DFT results

Compound	Space group	System	Theory	Remark	Result
amorphous indium gallium zinc oxide with an atomic ratio of In:Ga:Zn = 4:2:3	-	O atom (of those within 4 Å) whose 1s level changes most at an O vacancy (charge 0)	r²SCAN	such values missed their lab check; a learned potential made the glass; some sites may ionize in a larger cell; some sites include a lasting rearrangement of the glass	average absolute ¹⁷O quadrupole coupling constant C_Q for 23 sites 3.27 MHz; smallest magnitude of C_Q = e²qQ/h for ¹⁷O among 23 sites 1.69 MHz; ¹⁷O NMR quadrupolar coupling magnitude abs(C_Q), highest of 23 sites 5.13 MHz; ¹⁷O NQCC (C_Q) magnitude scatter (1σ, N = 23 sites) 1.07 MHz; mean abs(C_Q) of ¹⁷O over 3 sites coordinated by 2 In, 1 Ga and 1 Zn 2.14 MHz; mean absolute nuclear quadrupole coupling constant C_Q of oxygen-17 across the 4 sites bonded to 3 indium and 1 zinc neighbours 2.45 MHz
hydroxylated monoclinic ZrO2(-111), with 4.5 bridging OH per nm²	-	band of the rock of CH3 bonded to Si (the higher in wavenumber of 2 such; 3 modes per cell) at the reacting site after the step O-H* + SiMe3(NMe2) → O-SiMe3* + HNMe2, 1.3 nm² cell	rev-vdW-DF2	not checked against measurements; the product may have lower forms	IR intensity per cell from the dynamic dipole normal to the surface 16 km/mol
carbon-doped cubic BN (space group F-43m), 3.12% N-site substitution, 2.7×10²¹ cm⁻³	-	periodic dopant array, charge state q = 0, cell fixed to the undoped r2SCAN lattice, local symmetry -43m, no SOC	HSE06 on r²SCAN geometries	not checked against measurements; another form is close in energy, and other methods may prefer it	shift of the lowest VBM sublevel (doped − undoped) -0.994 eV; share of the valence-band-edge spectral weight in the lowest split level 16 %; dopant-induced energy shift of the second-lowest-lying state split from the valence-band edge 0.461 eV; spectral weight w of the second-lowest-lying state split from the VB edge 83 %
the gas-phase ligand exchange Ir(acac)(cod) + BCl3 → Ir(cod)Cl + BCl2OC(CH3)(CHC(CH3)(O))	-	acac: acetylacetonate, cod: 1,5-cyclooctadiene	ωB97X-D3(BJ)	-	entropy of the singlet transition state for step 2 of 2 relative to the separated reactants at 298 K and 1 bar -181.6 J/(mol K); ZPE(TS) − ΣZPE(separated reactants) for step 2 of 2 on the singlet path 2.6 kJ/mol
wurtzite AlN	P63mc	Ca on Al's site next to Ga on Al's site, charge 0, spin 1/2, about C1 symmetry, nucleus: N with 3 Al at 1.88 to 1.90 Å and 1 Ga at 1.91 Å, 2.85 Å from the atom with the most spin	HSE06	-	p contribution to the site's PAW-sphere spin magnetisation 0.047 electrons
Al2SiO5 (amorphous)	-	one Kr atom, at one cell's bottleneck, in a ring of 3 Al, 4 Si and 7 O atoms, centred 0.95 Å from the nearest atom of the undisturbed glass, closest contact Kr to Al 2.56 Å	r²SCAN on r²SCAN+rVV10 geometries	not checked against measurements; a learned potential made the glass; bonds of the glass change	permeation barrier (highest point on the lowest-barrier path through the glass, relative to the free gas) 3.63 eV; percolation barrier for diffusion through the glass, measured from the deepest site 3.53 eV
HfO2	P2_1/c, monoclinic	(-111) cleavage through a layer of interstitial H, monoclinic baddeleyite setting a < b < c with β = 100°, coverage 4.57 H nm⁻² = 2 per 1×1 in-plane cell, no net charge, cut through a 0.67 Å interplanar gap, both surfaces O-terminated	HSE06 on r²SCAN geometries	not checked against measurements	E_seg per H atom (bulk → relaxed cleavage surface, negative values weaken cohesion) -0.94 eV; relative change in relaxed work of separation with respect to the pure crystal -29.8 %; relaxed cleavage energy (sum over both faces) 1.616 J/m^2
bilayer of a-HfO2 on top of a-Al2O3	-	O vacancy (charge +2; 4.2 Å into the amorphous Al2O3 from the interface; nearest its centre are Al at 1.9 Å, O at 2.0 Å and O at 2.1 Å) in a stack	PBEsol on HSE06 geometries	atoms' shifts narrowly missed their lab check; one small model of the interface; includes a wider rearrangement of the stack	change in initial-state Al 2p binding energy caused by the defect at one atom 2.7 Å from its centre 0.98 eV; initial-state O 1s core-electron binding energy shift (ΔCEBE) induced by the defect on one atom lying 2.8 Å from its centre, the lower in value of 2 classes at that radius 0.22 eV; defect-induced initial-state O 1s binding-energy shift for one atom 2.8 Å from the defect center (higher-valued of 2 site types at that distance) 0.69 eV; change in initial-state O 1s binding energy caused by the defect at one atom 2.9 Å from its centre 0.31 eV; change in initial-state Al 2p binding energy caused by the defect at one atom 3.1 Å from its centre 0.53 eV; change in initial-state O 1s binding energy caused by the defect at one atom 3.1 Å from its centre 0.47 eV
amorphous In-Zn oxide (In:Zn = 5:1)	-	O atom (bonded to 4 In at 2.05 to 2.47 Å) (the higher in coupling of 2 such), defect-free, quenched sample 7	HSE06 on r²SCAN geometries	such values missed their lab check; a learned potential made the glass	¹⁷O quadrupolar coupling constant C_Q -3.50 MHz
N2O(ad) on a Ru(0001) slab preloaded with 2.5 acac ligands per nm²	-	1.59 nm² cell, acac: acetylacetonate	rev-vdW-DF2	-	minimum adsorbate–surface N–Ru distance 2.00 Å; minimum adsorbate–surface O–Ru distance 2.11 Å; r(N–N) within the adsorbate 1.35 Å; intra-adsorbate N–O bond length 1.41 Å
freestanding Hf0.5Zr0.5O2 membrane with (001) faces and 6 cation layers, derived from the polar oIII polymorph (Pca2_1)	-	polar axis along c, alternating Hf/Zr layers, uptake of 1 HCl per 26 Å² on each face, face polarity labels taken from the as-cut slab	r²SCAN on r²SCAN+rVV10 geometries	not checked against measurements; the film left that phase as it relaxed, and what it became depends on the search; rough, as the bare film leaves this phase	total-energy change on adsorption per HCl added to the pristine slab (negative if stabilizing) -1.909 eV
beta-Si3N4	P6_3/m, hexagonal	Mg–Ti complex (Mg_Si–Ti_Si), spin-polarized, total moment 1 μB at charge state -1 and 0 μB at charge state -2	DD-r²SCAN	-	ε(2-/1-) − Ev 1.91 eV; Ec − ε(2-/1-) 5.04 eV
gas-phase ion-pair formation e⁻ + SiCl2(NMe2) → SiCl2⁻ + NMe2⁺ (rearranged) + e⁻	-	-	ωB97M-V//ωB97X-D3(BJ)	not checked against measurements	thermochemical onset at 0 K 6.79 eV
amorphous Al2O3 on bixbyite In2O3(001)	-	O atom (bonded to 2 Al at 1.84 to 1.96 Å and 1 In at 2.21 Å; 2.0 Å from the defect's centre; 0.5 Å into the amorphous Al2O3 from the interface) at an O vacancy (charge 0; 0.1 Å into the amorphous Al2O3 from the interface) in a stack	r²SCAN ΔSCF on HSE06 geometries	atoms' shifts narrowly missed their lab check; one small model of the interface; includes a wider rearrangement of the stack; includes this model's interface dipole	core-level O 1s binding-energy shift (relative to the mean line inside the bixbyite In2O3 without the defect) 0.77 eV
Ga3AlP4	P-43m, cubic	As substitutional on P, ordered phase of the alloy	DD-RSH-CAM	-	only thermodynamically stable charge state 0.00 e
Ir	Fm-3m, cubic	atomic H_ads on the (111) face, unreconstructed stepped (332) slab, type-B close-packed step edge with a triangular microfacet, terraces 12.5 Å across, 8.1 Å of step per H atom	r²SCAN+rVV10 on rescaled PBEsol geometries	this method missed its lab check	E_terrace − E_step (total energies at the most stable site of each kind, positive if the step is preferred) 0.08 eV; step energy change Δβ per unit length (H moved from terrace to step) -9 meV/Å; base-10 logarithm of the occupation of the most favourable step site relative to the most favourable terrace site (dilute Boltzmann approximation, 25 °C) 1.3; base-10 logarithm of the occupation of the most favourable step site relative to the most favourable terrace site (dilute Boltzmann approximation, 200 °C) 0.8; base-10 logarithm of the occupation of the most favourable step site relative to the most favourable terrace site (dilute Boltzmann approximation, 400 °C) 0.6
amorphous indium gallium zinc oxide with an atomic ratio of In:Ga:Zn = 5:1:3	-	In atom (bonded to 5 O; 3.41 Å from the defect) at an O vacancy holding two H (charge +2; as one H on metal and a hydroxyl; the missing O was bonded to 2 In, 1 Ga and 1 Zn; nearest metals In at 2.2 Å, Zn at 2.2 Å, In at 2.3 Å, Ga at 2.3 Å and In at 3.4 Å)	HSE06 on r²SCAN geometries	such values missed their lab check, which had only other elements; a learned potential made the glass	¹¹⁵In nuclear quadrupole coupling constant (C_Q) 343 MHz
cubic BAs	F-43m, cubic	As vacancy, spin-polarized, total moment 1 μB at charge state 0 and 0 μB at charge state -1	r²SCAN	the same atoms are lower as another defect; the spin is unsure; may be a broken-symmetry spin state; this method missed its lab check	ε(1-/0) − Ev 0.77 eV; Ec − ε(1-/0) 0.61 eV
isolated Mg atom on a single MoSe2 layer	-	-	transition-state theory on HSE06//r²SCAN+rVV10 with r²SCAN+rVV10's prefactor	the same calculation in r2SCAN+rVV10 missed its lab check on barriers; only a scale, as the barrier is under 3 kT	adatom hop rate per path along the easy diffusion direction at 25 °C 9e+11 s⁻¹; adatom hop rate per path along the easy diffusion direction at 100 °C 1.2e+12 s⁻¹; adatom hop rate per path along the easy diffusion direction at 250 °C 1.7e+12 s⁻¹; adatom hop rate per path along the easy diffusion direction at 400 °C 2.1e+12 s⁻¹
the reaction Rh(acac)(cod)* → Rh(acac)* + cod* on Rh(111) precovered with 7.6 O per nm²	-	1.57 nm² cell, acac: acetylacetonate, cod: 1,5-cyclooctadiene	optB88-vdW//rev-vdW-DF2	the same calculation in rev-vdW-DF2 missed its lab check on clean surfaces' barriers; the layer has a lower arrangement that the search missed; the layer rearranges into a higher form than its reference, and a lower one may exist; the search may have missed a lower arrangement of the layer; only an estimate, as no saddle converged	transition-state energy referenced to the vapor-phase reactant -0.67 eV
an N vacancy with added H near the interface of h-BN on monolayer MoS2	-	1.8 Å into the h-BN from interface 1	HSE06+D3(BJ)	one site in one model; shallow levels aren't counted; includes a wider rearrangement of the stack; its depth differs with its charge	charge state of lowest formation energy for EF at the MoS2 monolayer VBM 2 e; stable charge state with the Fermi level at the conduction band minimum of monolayer MoS2 0.00 e
RuAl	Pm-3m, cubic	vacancy-assisted Cd migration, on the Al sublattice, in a pair with one Al vacancy	r²SCAN	this method missed its lab check; a structure wasn't relaxed in its final electronic state; an upper bound; the vacancy wasn't relaxed in its final electronic state	activation energy of diffusion at a fixed vacancy concentration 3.13 eV
amorphous indium gallium zinc oxide with an atomic ratio of In:Ga:Zn = 2:1:2	-	O atom (bonded to 1 In, 1 Ga and 1 Zn at 1.86 to 2.07 Å), quenched structure 6, no defects	HSE06 on r²SCAN geometries	such values missed their lab check; a learned potential made the glass	¹⁷O quadrupolar coupling constant C_Q 5.97 MHz
α-cristobalite SiO2(101) with 4.9 single silanols per nm²	-	C atom (bonded to 2 H, N and C; one of 6 alike) of intact adsorbed Al(NEt2)3, coverage 0.61 per nm²	r²SCAN ΔSCF on r²SCAN+rVV10 geometries	its lab check passed, but had no case like this; at best metastable, as a reacted form is lower	C 1s core ionization energy (relative to the vacuum level of the surface with no adsorbate, calibrated using one experimental peak) 290.76 eV
Zn-doped Ge (Fd-3m, 3.4×10²⁰ cm⁻³, 0.781 at.% substitutional Zn)	-	neutral dopants in a periodic supercell, undoped r2SCAN lattice parameters, without SOC, CBM taken at L	TASK on r²SCAN geometries	not checked against measurements	unfolded spectral weight at the Fermi wave vector kF 66 %; Zn character of the band at the Fermi surface 5.0 %; projection of the pristine host band onto the atom the dopant replaces, at the Fermi surface 0.8 %
amorphous indium gallium zinc oxide with an atomic ratio of In:Ga:Zn = 2:1:3	-	In atom (with a share of the trapped electrons; neighbours O at 2.14, 2.21, 2.33 and 2.36 Å; nearest metal Ga at 2.86 Å; 1.87 Å from the defect) at an O vacancy holding one H (charge -1; as H on metal; the missing O was bonded to 2 In and 1 Ga; nearest metals In at 1.9 Å, Ga at 1.9 Å, In at 2.4 Å, Zn at 2.6 Å and Zn at 3.3 Å)	r²SCAN	not checked against measurements; a learned potential made the glass; it may ionize in a larger cell; metals trap two of the electrons, and in HSE06 such forms are almost never as stable as charge +1; without the cell's charged background, about 0.2 eV higher per unit of positive charge; with the core hole its sign may differ	ΔEB(In 1s, initial state) with respect to the pristine-film In average 0.26 eV; initial-state In 1s core-level binding energy shift relative to the same atom in the defect-free structure 0.14 eV
rock-salt MgO	-	Cu substitutional on Mg, charge 0, spin 1/2, about D4h symmetry, nucleus: Mg with 6 O at 2.09 to 2.17 Å, 4.2 Å from the atom with the most spin, mean of 2 alike	PBEsol on HSE06 geometries	-	e²qQ/h for ²⁵Mg 3.73 MHz; site spin magnetisation (Voronoi-cell integration) 0.006 electrons
MgZn3Se4	P-43m, cubic	W interstitial defect, ordered phase of the alloy	r²SCAN	this charge state isn't settled	distance between W and its nearest neighbor Zn in the 0 charge state 2.46 Å; distance between W and its nearest neighbor Zn in the -1 charge state 2.48 Å
vapor-phase conversion of RuCl2(CO)2 into RuH(CH3)Cl2(CO)2 via CH4 oxidative addition	-	-	ωB97M-V//ωB97X-D3(BJ)	-	Eckart transmission coefficient for the highest-energy transition state at 100 °C 1.1; Eckart transmission coefficient for the highest-energy transition state at 200 °C 1; Eckart transmission coefficient for the highest-energy transition state at 300 °C 1; Eckart transmission coefficient for the highest-energy transition state at 400 °C 1
alpha-Al2O3	-	Rh interstitial defect, charge 0, spin 1/2, about C1 symmetry, nucleus: Al with 5 O at 1.78 to 2.20 Å and 1 Rh at 2.16 Å, 2.16 Å from the atom with the most spin	DD-PBE0 on HSE06 geometries	the isotropic part lacks core polarization	a_iso(²⁷Al) -75.0 MHz; ²⁷Al dipolar hyperfine coupling b (A∥ = a_iso + 2b) -1.43 MHz
amorphous InGaO_x (In/Ga = 1/5)	-	Ga atom (bonded to 6 O; 3.27 Å from the defect) at an O vacancy holding two H (charge 0; as two H on metals; the missing O was bonded to 1 In and 2 Ga; nearest metals Ga at 2.0 Å, In at 2.0 Å, Ga at 2.4 Å, Ga at 3.0 Å and Ga at 3.2 Å)	HSE06 on r²SCAN geometries	such values missed their lab check; a learned potential made the glass	gallium-71 quadrupolar coupling C_Q -18.2 MHz
monoclinic Ga2O3	-	F–vacancy complex (F_O–V_Ga), Ga site: 4-fold O coordination, mean distance 1.84 Å, O site: 3-fold Ga coordination, mean distance 1.91 Å, net moment 1 μB (q = -1) and 0 μB (q = -2), metastable geometry for q = -2	DD-r²SCAN	the host also self-traps holes; such barriers missed their lab check, and real ones can be far lower	Marcus barrier for valence-band hole capture by the -2 charge state 0.54 eV